Calculated properties

crystal	symmetry	theory	mean distance from Si to its 6 nearest neighbours [Å]
SiGeO4	P21/c	DFT (PBE)	1.813
Tl6SiGeF14	Cmmm	r2SCAN meta-GGA	1.700